First-principles data

zincblende Ge0.5Si0.5, palladium atom occupying a silicon lattice site by HSE06 → minimum Pd–Ge interatomic distance in charge state 0 2.37 Å, Δr(Pd) from the lattice site, q = 0 0.24 Å, minimum Pd–Ge interatomic distance in charge state -1 2.38 Å, Δr(Pd) from the lattice site, q = -1 0.14 Å